Computed values

Task: estimate the DFT (PBEsol) result for orthorhombic ordered Sr3Si0.5Ge0.5O in Imm2 (external pressure of 1 GPa).
Answer: lowest zone-center optical phonon frequency (negative if imaginary) 13.93 cm-1

Task: estimate the hybrid DFT (HSE06) result for rhombohedral ordered Mg0.75Zn0.25Se0.5Te0.5 in R3m.
Answer: lowest zone-center optical phonon frequency (negative if imaginary) 35.35 cm-1

Q: What does DFT (PBEsol) give for tetragonal SrCo2In2 in I4/mmm (with the lattice vectors of SrIr2In2)?
A: The lowest zone-center optical phonon frequency (negative if imaginary) is 78.84 cm-1.

Q: What does AM05 give for chalcopyrite copper gallium telluride in I-42d?
A: The lowest zone-center optical phonon frequency (negative if imaginary) is 56.46 cm-1.